Calculated properties

DFT (PBEsol) predicts that wurtzite-structure AlN containing 16.7 at.% magnesium and 16.7 at.% zirconium relative to total cations ((0001) epitaxial film, biaxial strain of -2%, alloy modelled by one Al32Mg8Zr8N48 SQS, spatially uniform P reversal passing through hexagonal BN-like layers) (remark: not checked against measurements) has a switching barrier of 357.4 meV per formula unit, an energy of the reversed state relative to the start, with the dopants left in place of -5.3 meV per formula unit and a spontaneous polarization (half the charge switched along c) of 126.0 μC/cm².
DFT-LDA predicts that polar orthorhombic HfO2 (space group 29) with cation-site Be at 3.12% and compensating O vacancies on 1.56% of the O sublattice ((111) epitaxial film, biaxial strain of -2%, alloy modelled by one Hf31BeO63 SQS, spatially uniform switching by oxygen transit through the metal planes, via Pbcm) (remark: not checked against measurements) has a switching barrier of 136.8 meV per formula unit, an energy of the reversed state relative to the start, with the dopants left in place of 8.5 meV per formula unit and a spontaneous polarization (half the charge switched along c) of 67.7 μC/cm².
DFT (PBEsol) gives polar orthorhombic (Pca21) Hf0.5Zr0.5O2 with Si on 3.12% of the cation sites and uncompensated vacancies on 3.12% of the O sites (stress-free, one quasi-random Zr16Hf15SiO62 cell, uniform polarization reversal through the tetragonal structure) (remark: not checked against measurements) a switching barrier of 39.4 meV per formula unit, an energy of the reversed state relative to the start, with the dopants left in place of 17.4 meV per formula unit and a spontaneous polarization (half the charge switched along c) of 52.5 μC/cm².
DFT-LDA predicts that wurtzite-structure AlN containing 8.33 at.% calcium and 8.33 at.% zirconium relative to total cations ((0001) epitaxial film, biaxial strain of +1%, alloy modelled by one Al40Ca4Zr4N48 SQS, spatially uniform P reversal passing through hexagonal BN-like layers) (remark: not checked against measurements) has a switching barrier of 256.8 meV per formula unit, an energy of the reversed state relative to the start, with the dopants left in place of 12.2 meV per formula unit and a spontaneous polarization (half the charge switched along c) of 116.3 μC/cm².
DFT (PBEsol) predicts that polar Pca2₁ orthorhombic Hf0.5Zr0.5O2 (biaxially strained (0%) (101) film, single Hf16Zr16O64 SQS, coherent polarization reversal through the tetragonal structure) (remark: not checked against measurements) has a switching barrier of 60.4 meV per formula unit and a spontaneous polarization (half the charge switched along c) of 54.5 μC/cm².
DFT-LDA gives wurtzite-structure AlN containing 8.33 at.% magnesium and 8.33 at.% titanium relative to total cations ((0001) epitaxial film, biaxial strain of -1%, alloy modelled by one Al40Mg4Ti4N48 SQS, spatially uniform P reversal passing through hexagonal BN-like layers) (remark: not checked against measurements) a switching barrier of 361.5 meV per formula unit, an energy of the reversed state relative to the start, with the dopants left in place of 5.6 meV per formula unit and a spontaneous polarization (half the charge switched along c) of 135.2 μC/cm².
r2SCAN meta-GGA predicts that polar orthorhombic HfO2 (space group 29) with cation-site Sr at 6.25% and compensating O vacancies on 3.12% of the O sublattice ((111) epitaxial film, biaxial strain of 0%, alloy modelled by one Hf30Sr2O62 SQS, spatially uniform switching by oxygen transit through the metal planes, via Pbcm) (remark: not checked against measurements) has a switching barrier of 153.7 meV per formula unit, an energy of the reversed state relative to the start, with the dopants left in place of 0.0 meV per formula unit and a spontaneous polarization (half the charge switched along c) of 64.5 μC/cm².
r2SCAN meta-GGA gives wurtzite AlN with Mg on 16.7% of the cation sites and Sn on 16.7% of the cation sites (stress-free, one quasi-random Al32Mg8Sn8N48 cell, uniform polarization reversal through the layered hexagonal structure) (remark: not checked against measurements) a switching barrier of 231.2 meV per formula unit, an energy of the reversed state relative to the start, with the dopants left in place of -6.3 meV per formula unit and a spontaneous polarization (half the charge switched along c) of 126.3 μC/cm².
r2SCAN+rVV10 predicts that wurtzite-structure AlN containing 16.7 at.% magnesium and 16.7 at.% silicon relative to total cations ((0001) epitaxial film, biaxial strain of +3%, alloy modelled by one Al32Mg8Si8N48 SQS, spatially uniform P reversal passing through hexagonal BN-like layers) (remark: not checked against measurements) has a switching barrier of 236.3 meV per formula unit, an energy of the reversed state relative to the start, with the dopants left in place of 1.2 meV per formula unit and a spontaneous polarization (half the charge switched along c) of 120.4 μC/cm².
DFT-LDA predicts that wurtzite AlN with P on 8.33% of the anion sites (stress-free, Al48P4N44 cell, lowest unconstrained path found for polarization reversal in 48 formula units) (remark: not checked against measurements) has a switching barrier of 86.8 meV per formula unit.
r2SCAN meta-GGA gives polar orthorhombic (Pca21) Hf0.5Zr0.5O2 with Ta on 12.5% of the cation sites and N on 6.25% of the anion sites (stress-free, one quasi-random Hf14Zr14Ta4O60N4 cell, uniform polarization reversal with oxygen crossing the cation planes, through Pbcm) (remark: not checked against measurements) a switching barrier of 144.0 meV per formula unit, an energy of the reversed state relative to the start, with the dopants left in place of 6.4 meV per formula unit and a spontaneous polarization (half the charge switched along c) of 68.6 μC/cm².
HSE06 on r2SCAN+rVV10 geometries predicts that wurtzite-structure AlN containing 8.33 at.% calcium and 8.33 at.% titanium relative to total cations ((0001) epitaxial film, biaxial strain of -3%, alloy modelled by one Al40Ca4Ti4N48 SQS, spatially uniform P reversal passing through hexagonal BN-like layers) (remark: not checked against measurements) has a switching barrier of 607.0 meV per formula unit.
HSE06 on r2SCAN+rVV10 geometries gives wurtzite ZnO with Cd on 8.33% of the cation sites ((0001) film at 0% biaxial strain, one quasi-random Zn44Cd4O48 cell, uniform polarization reversal through the layered hexagonal structure) (remark: not checked against measurements) a switching barrier of 279.7 meV per formula unit.
HSE06 on r2SCAN+rVV10 geometries predicts that polar orthorhombic ZrO2 (space group 29) with cation-site Nd at 6.25% and compensating O vacancies on 1.56% of the O sublattice (biaxially strained (+2%) (111) film, single Zr30Nd2O63 SQS, coherent polarization reversal through the tetragonal structure) (remark: not checked against measurements; probably an upper bound; the tetragonal structure is distorted) has a switching barrier of 25.6 meV per formula unit.
r2SCAN meta-GGA predicts that polar orthorhombic (Pca21) ZrO2 with Ti on 12.5% of the cation sites ((111) film at -2% biaxial strain, one quasi-random Zr28Ti4O64 cell, uniform polarization reversal with the polar and spacer layers swapping roles) (remark: not checked against measurements) has a switching barrier of 25.9 meV per formula unit, an energy of the reversed state relative to the start, with the dopants left in place of -0.7 meV per formula unit and a spontaneous polarization (half the charge switched along c) of 56.0 μC/cm².
DFT-LDA predicts that polar Pca2₁ ZrO2 with anion-site N at 3.12% and charge-compensating O vacancies at 1.56% of the O sites ((111) film, -2% biaxial, Zr32O61N2 cell, uniform reversal (polar and spacer layers interchange)) (remark: not checked against measurements) has a switching barrier of 53.6 meV per formula unit, an energy of the reversed state relative to the start, with the dopants left in place of 45.3 meV per formula unit and a spontaneous polarization (half the charge switched along c) of 56.0 μC/cm².
r2SCAN meta-GGA gives polar orthorhombic HfO2 (space group 29) with cation-site Nd at 6.25% and compensating O vacancies on 1.56% of the O sublattice (Hf30Nd2O63 SQS (one configuration), (111) film strained biaxially by 0%, collective polarization reversal with role reversal of polar and spacer layers) (remark: not checked against measurements) a switching barrier of 65.7 meV per formula unit, an energy of the reversed state relative to the start, with the dopants left in place of 22.8 meV per formula unit and a spontaneous polarization (half the charge switched along c) of 45.9 μC/cm².
HSE06 on r2SCAN+rVV10 geometries predicts that Y- and Ta-codoped o-HfO2 (Pca2₁), Y at 6.25% and Ta at 6.25% of the cation sublattice ((001) film under 0% biaxial strain, one quasirandom Hf28Y2Ta2O64 supercell, lowest of the unconstrained polarization-reversal paths found, 32 f.u. reversed) (remark: not checked against measurements) has a switching barrier of 40.9 meV per formula unit.
r2SCAN+rVV10 gives polar orthorhombic (Pca21) ZrO2 with La on 3.12% of the cation sites and H on 1.56% of the anion sites (zero external stress, one special quasi-random Zr31LaO63H cell, domain-wall-free switching with interchange of the spacer and polar layers) (remark: not checked against measurements) a switching barrier of 49.1 meV per formula unit, an energy of the reversed state relative to the start, with the dopants left in place of 14.8 meV per formula unit and a spontaneous polarization (half the charge switched along c) of 51.7 μC/cm².
DFT-LDA gives wurtzite-structure AlN containing 25 at.% magnesium and 12.5 at.% vanadium relative to total cations (σ = 0, Al30Mg12V6N48 SQS (one configuration), homogeneous P reversal, wurtzite → h-BN-like → inverted wurtzite) (remark: not checked against measurements) a switching barrier of 52.6 meV per formula unit, an energy of the reversed state relative to the start, with the dopants left in place of -1.1 meV per formula unit and a spontaneous polarization (half the charge switched along c) of 128.1 μC/cm².
r2SCAN+rVV10 predicts that polar orthorhombic (Pca21) HfO2 with La on 6.25% of the cation sites and compensating vacancies on 1.56% of the O sites ((001) film at +1% biaxial strain, one quasi-random Hf30La2O63 cell, uniform polarization reversal with oxygen crossing the cation planes, through Pbcm) (remark: not checked against measurements) has a switching barrier of 157.9 meV per formula unit, an energy of the reversed state relative to the start, with the dopants left in place of 6.4 meV per formula unit and a spontaneous polarization (half the charge switched along c) of 67.6 μC/cm².
r2SCAN meta-GGA predicts that polar orthorhombic (Pca21) Hf0.5Zr0.5O2 with Sc on 6.25% of the cation sites and Cl on 3.12% of the anion sites (fully relaxed, one Hf15Zr15Sc2O62Cl2 SQS, uniform switching through the tetragonal P4_2/nmc structure) (remark: not checked against measurements; the tetragonal structure is distorted) has a switching barrier of 79.8 meV per formula unit, an energy of the reversed state relative to the start, with the dopants left in place of 21.1 meV per formula unit and a spontaneous polarization (half the charge switched along c) of 49.7 μC/cm².
HSE06 on r2SCAN+rVV10 geometries predicts that Si-doped polar orthorhombic Hf0.25Zr0.75O2 (Pca2₁) with Si on 6.25% of cation sites (σ = 0, Zr23Hf7Si2O64 SQS (one configuration), lowest path found for P reversal of 32 f.u., no constraint on the path) (remark: not checked against measurements; a more distorted form of the stress-free polar phase is lower; the path passes a structure below both polar states) has a switching barrier of 1.3 meV per formula unit.
DFT (PBEsol) gives Mg- and W-codoped o-HfO2 (Pca2₁), Mg at 3.12% and W at 3.12% of the cation sublattice (σ = 0, Hf30MgWO64 SQS (one configuration), lowest path found for P reversal of 32 f.u., no constraint on the path) (remark: not checked against measurements) a switching barrier of 56.0 meV per formula unit.
r2SCAN+rVV10 predicts that wurtzite-structure GaN containing 16.7 at.% zinc and 16.7 at.% hafnium relative to total cations ((0001) epitaxial film, biaxial strain of -2%, alloy modelled by one Ga32Zn8Hf8N48 SQS, spatially uniform P reversal passing through hexagonal BN-like layers) (remark: not checked against measurements) has a switching barrier of 474.9 meV per formula unit, an energy of the reversed state relative to the start, with the dopants left in place of -3.8 meV per formula unit and a spontaneous polarization (half the charge switched along c) of 132.8 μC/cm².
r2SCAN+rVV10 gives wurtzite-structure AlN containing 8.33 at.% lithium and 16.7 at.% hafnium relative to total cations (σ = 0, Al36Hf8Li4N48 SQS (one configuration), homogeneous P reversal, wurtzite → h-BN-like → inverted wurtzite) (remark: not checked against measurements) a switching barrier of 104.3 meV per formula unit, an energy of the reversed state relative to the start, with the dopants left in place of 3.2 meV per formula unit and a spontaneous polarization (half the charge switched along c) of 119.7 μC/cm².
r2SCAN+rVV10 gives Hf0.5Zr0.5O2:Si (polar orthorhombic, Pca2_1) with Si on 6.25% of cation sites and 1.56% of O sites vacant, the vacancies uncompensated (fully relaxed, one Hf15Zr15Si2O63 SQS, uniform shift-across (SA) switching path through Pbcm, O passing through the cation planes) (remark: not checked against measurements) a switching barrier of 185.0 meV per formula unit, an energy of the reversed state relative to the start, with the dopants left in place of 3.6 meV per formula unit and a spontaneous polarization (half the charge switched along c) of 83.9 μC/cm².
r2SCAN meta-GGA predicts that polar orthorhombic (Pca21) ZrO2 with N on 1.56% of the anion sites and F on 1.56% of the anion sites (Zr32O62NF cell, zero applied stress, homogeneous P reversal with polar → spacer and spacer → polar layer transformation) (remark: not checked against measurements) has a switching barrier of 52.4 meV per formula unit, an energy of the reversed state relative to the start, with the dopants left in place of 25.3 meV per formula unit and a spontaneous polarization (half the charge switched along c) of 50.5 μC/cm².
DFT (PBEsol) gives Sc- and W-codoped o-Hf0.5Zr0.5O2 (Pca2₁), Sc at 6.25% and W at 3.12% of the cation sublattice (fully relaxed, one Zr15Hf14Sc2WO64 SQS, uniform switching through the tetragonal P4_2/nmc structure) (remark: not checked against measurements) a switching barrier of 59.7 meV per formula unit, an energy of the reversed state relative to the start, with the dopants left in place of -0.9 meV per formula unit and a spontaneous polarization (half the charge switched along c) of 54.0 μC/cm².
r2SCAN meta-GGA predicts that Mg- and Ta-codoped o-HfO2 (Pca2₁), Mg at 3.12% and Ta at 6.25% of the cation sublattice (fully relaxed, one Hf29Ta2MgO64 SQS, uniform switching through the tetragonal P4_2/nmc structure) (remark: not checked against measurements) has a switching barrier of 79.0 meV per formula unit, an energy of the reversed state relative to the start, with the dopants left in place of -1.6 meV per formula unit and a spontaneous polarization (half the charge switched along c) of 51.8 μC/cm².
HSE06 on r2SCAN+rVV10 geometries predicts that polar orthorhombic (Pca21) ZrO2 with Er on 6.25% of the cation sites and compensating vacancies on 1.56% of the O sites ((001) film at 0% biaxial strain, one quasi-random Zr30Er2O63 cell, uniform polarization reversal through the tetragonal structure) (remark: not checked against measurements) has a switching barrier of 31.5 meV per formula unit.
r2SCAN meta-GGA gives wurtzite-structure ZnO containing 16.7 at.% lithium and 16.7 at.% gallium relative to total cations (σ = 0, Zn32Li8Ga8O48 SQS (one configuration), homogeneous P reversal, wurtzite → h-BN-like → inverted wurtzite) (remark: not checked against measurements) a switching barrier of 82.3 meV per formula unit, an energy of the reversed state relative to the start, with the dopants left in place of 2.9 meV per formula unit and a spontaneous polarization (half the charge switched along c) of 85.7 μC/cm².